Computed values

* Ag2ScPd2 in C2/m: PBEsol lowest q = 0 optical phonon frequency ν_opt (minus sign if imaginary) 108.7 cm⁻¹, electron-phonon coupling parameter 0.217, mean free path of electrons at 300 K 11.25 nm
* BaAl3Si in I4mm: PET-MAD-S 1.6 (machine-learned potential) isotropic shear modulus μ (Hill approximation) 37.89 GPa, Young's modulus (Voigt–Reuss–Hill average) 93.94 GPa, elastic modulus C11 94.72 GPa, elastic modulus C12 38.96 GPa, elastic modulus C13 43.63 GPa, elastic modulus C33 99.85 GPa
* Ba2Ag2S2Se in C2/m, +3% biaxial strain in the (001) plane, other dimensions held: HSE06 calculated Eg 2.0 eV
* HfVN2 in I4_1/amd: r²SCAN+rVV10 (remark: not the ground state) formation enthalpy -1.7 eV per atom
* MgCd2Sn in P4/mmm: SevenNet-l3i5 (machine-learned potential) elastic modulus C11 56.11 GPa, elastic modulus C12 39.59 GPa, elastic modulus C13 38.62 GPa, elastic modulus C33 51.37 GPa, elastic modulus C44 0.06 GPa
* Ti2GaSb3 in P-4m2: HSE06 calculated Eg 0.0 eV
* WPtCu in P4/nmm, (110) biaxial strain, ε = +2%: WC mean density of states in a window of roughly ±0.2 eV centred on EF 0.467 states/eV per atom, ΔE vs. the undeformed cell 9.007 meV/atom, avg. in-plane stress (+ = tension) 4.674 GPa
* Ta3VCr8 in P-4m2: r²SCAN mean density of states in a window of roughly ±0.4 eV centred on EF 1.014 states/eV per atom